DFT results

Q: What does PBE give for In8TeSeS6 [Cm, monoclinic]?
A: The a is 10.05 angstrom, the cell length b is 8.167 angstrom, the unit-cell edge length c is 11.86 angstrom and the ∠(a, c) of the conventional cell is 113.9 °.